DFT results

[HSE06] monoclinic hafnium(IV) oxide, niobium-vacancy pair (NbHf–VO), charge 0, spin 1/2, on the O site with 4 Hf at a mean 2.20 Å, about C1 symmetry, nucleus: Hf with 6 O at 2.03 to 2.24 Å, 3.41 Å from the atom with the most spin (remark: hardly checked against measurements for such a metal; the isotropic part lacks core polarization): isotropic hyperfine coupling constant of ¹⁷⁷Hf = -11.9 MHz, dipolar ¹⁷⁷Hf hyperfine coupling constant T (A∥ = a_iso + 2T) = 0.85 MHz
[HSE06] monoclinic zirconium(IV) oxide, hafnium-oxygen pair (Hf_Zr–O_i), charge +1, spin 1/2, about C1 symmetry, nucleus: Hf with 8 O at 2.04 to 2.81 Å, part of the defect, 2.81 Å from the atom with the most spin (remark: this charge is never the stable one; the isotropic part lacks core polarization): isotropic hyperfine coupling constant of ¹⁷⁷Hf = 5.07 MHz, dipolar ¹⁷⁷Hf hyperfine coupling constant T (A∥ = a_iso + 2T) = 1.99 MHz
[HSE06] hafnium zirconate (HfZrO4) (Pc, #7), yttrium-hydrogen pair (Y_Hf–H_i), polar orthorhombic phase, Hf and Zr in alternate (001) planes, charge +1, spin 1/2, about C1 symmetry, nucleus: Hf with 7 O at 2.07 to 2.16 Å and 1 H at 2.42 Å, 3.22 Å from the atom with the most spin (remark: the isotropic part lacks core polarization): isotropic hyperfine coupling constant of ¹⁷⁷Hf = -5.41 MHz, dipolar ¹⁷⁷Hf hyperfine coupling constant T (A∥ = a_iso + 2T) = -0.17 MHz
[DD-PBE0 on HSE06 geometries] quartz (silicon(IV) oxide) (P3221, #154), hafnium-zirconium pair (HfSi–ZrSi), charge +1, spin 1/2, about C1 symmetry, nucleus: Hf with 4 O at 1.90 to 2.08 Å, part of the defect, 2.08 Å from the atom with the most spin (remark: the isotropic part lacks core polarization): isotropic hyperfine coupling constant of ¹⁷⁷Hf = -28.9 MHz, dipolar ¹⁷⁷Hf hyperfine coupling constant T (A∥ = a_iso + 2T) = 4.19 MHz
[PBEsol on HSE06 geometries] zircon-type hafnium(IV) silicate, aluminum-titanium pair (AlSi–TiHf), charge +1, spin 1, about C1 symmetry, nucleus: Hf with 8 O at 2.05 to 2.29 Å, 2.2 Å from the atom with the most spin (remark: hardly checked against measurements for such a metal; the isotropic part lacks core polarization): isotropic hyperfine coupling constant of ¹⁷⁷Hf = -4.95 MHz, dipolar ¹⁷⁷Hf hyperfine coupling constant T (A∥ = a_iso + 2T) = -0.19 MHz
[r2SCAN on HSE06 geometries] aluminium nitride (AlN), germanium-hafnium pair (GeAl–HfAl), charge +1, spin 1/2, about C1 symmetry, nucleus: Hf with 4 N at 2.02 to 2.08 Å, part of the defect, 2.89 Å from the atom with the most spin (remark: this charge is never the stable one; the isotropic part lacks core polarization): isotropic hyperfine coupling constant of ¹⁷⁷Hf = 55.6 MHz, dipolar ¹⁷⁷Hf hyperfine coupling constant T (A∥ = a_iso + 2T) = 17.9 MHz
[DD-PBE0 on HSE06 geometries] MgO (Fm-3m), Hf on Mg's site, charge 0, spin 1, about C2h symmetry, nucleus: Hf with 6 O at 2.19 to 2.22 Å, part of the defect and with the most spin (remark: hardly checked against measurements for such a metal; the orbital term is left out, and may be large; the isotropic part lacks core polarization): isotropic hyperfine coupling constant of ¹⁷⁷Hf = -43.8 MHz, dipolar ¹⁷⁷Hf hyperfine coupling constant T (A∥ = a_iso + 2T) = 4.53 MHz
[PBEsol on HSE06 geometries] alpha-aluminum(III) oxide (R-3c, #167), hafnium-vacancy pair (HfAl–VAl), charge 0, spin 1, about C1 symmetry, nucleus: Hf with 6 O at 1.90 to 2.25 Å, part of the defect, 3.48 Å from the atom with the most spin (remark: the isotropic part lacks core polarization): isotropic hyperfine coupling constant of ¹⁷⁷Hf = -1.19 MHz, dipolar ¹⁷⁷Hf hyperfine coupling constant T (A∥ = a_iso + 2T) = 0.02 MHz